First-principles data

formula & symmetry & system & experiment & theory & remark & specific surface energy [J/m2] \\
\hline
Ag2Au & Immm & (013) surface & - & r2SCAN & - & 0.91 \\
Pb2Re2O9(211) slab & No. 82 & - & - & r2SCAN & perhaps lowered by a distortion & 0.19 \\
A15 Mo3Ge(221) slab & No. 223 & - & - & PBEsol & - & 2.93 \\
Cu5CdSn2Te4Se4 & P-42m & (101) surface & - & r2SCAN & - & 0.39 \\
NaSrCaGeN3(11-1) slab & No. 12 & - & - & r2SCAN & - & 0.85 \\
Mo2Si2P5(0001) slab & No. 160 & - & - & r²SCAN+D4 & - & 0.15 \\
ZnBeS2 & Cm & (010) surface & - & r2SCAN & - & 0.56 \\
K2PrSbS4(001) slab & No. 5 & - & - & r2SCAN & - & 0.19 \\
GeSiB31As31 & R3m & (11-20) surface & - & r2SCAN & - & 1.54 \\
Ca16Si14BAsN32(021) slab & No. 3 & - & - & r2SCAN & may be polar & 1.74 \\
pyrochlore lutetium dititanate(210) slab & - & - & - & r2SCAN & - & 1.64 \\
SrLaRu2O6(120) slab & No. 31 & - & - & r2SCAN & - & 1.38 \\
LiFePtO4(101) slab & No. 74 & - & - & r2SCAN & - & 1.20 \\
Cu13Al2SnS16(010) slab & No. 25 & - & - & r2SCAN & - & 0.42 \\
Ca9Zr5Sn4N18(10-2) slab & No. 12 & - & - & r²SCAN+rVV10 & - & 1.20 \\
Ca9In3O2(11-20) slab & No. 164 & - & - & r2SCAN & - & 0.72 \\
MnGeO4(010) slab & No. 31 & - & - & r2SCAN & - & 1.11 \\
Co3PtSi4 & R3 & (11-23) surface, no spin & - & r2SCAN & - & 1.48 \\
CuPd3O4(101) slab & No. 53 & - & - & r²SCAN+rVV10 & - & 1.67 \\
LiBe3B4N(0001) slab & No. 187 & - & - & r2SCAN & - & 0.95 \\
Tl2Sn2TeS4(111) slab & No. 15 & - & - & r²SCAN+rVV10 & - & 0.37 \\
(BF3)(SOF2)(CF4)2 & P1 & (01-1) surface & - & r²SCAN+D4 & - & 0.06 \\
Sc2GaGeO2(102) slab & No. 115 & - & - & PBEsol & - & 1.12 \\
Na5Ca3Pd & P-62m & (11-20) surface & - & r2SCAN & - & 0.29 \\
CoFe2S3(021) slab & No. 44 & - & - & r2SCAN & may be polar & 0.63 \\
alpha-cristobalite silicon(IV) oxide(111) slab & - & - & SiO2 (phase not stated): mean surface energy = 0.287 J/m² & r2SCAN & - & 2.03 \\
HfSnS3 & P21/c & (100) surface & - & r²SCAN+rVV10 & - & 0.32 \\
Rh2Te(100) slab & No. 62 & - & - & PBEsol & - & 1.10 \\
Mg2InSbTe2(11-20) slab & No. 186 & - & - & r²SCAN+rVV10 & - & 0.49 \\
Zr2Si3(011) slab & No. 59 & - & - & r2SCAN & - & 1.62 \\
Fe8NiRh3(001) slab & No. 123 & - & - & r2SCAN & - & 2.42 \\
Sc4Hf3Ge2N10(0001) slab & No. 164 & - & - & r2SCAN & - & 0.10 \\